DFT results

Crystal	Symmetry	Case	Theory	Density of states within about 0.4 eV of the Fermi level [states/eV per atom]
MgAu6Zn5	C2/m	neutral interstitial carbon atom, 24-atom simulation cell	DFT (r2SCAN)	0.260
TaPd9Sb2	P4/mmm	-	hybrid DFT (HSE06)	0.395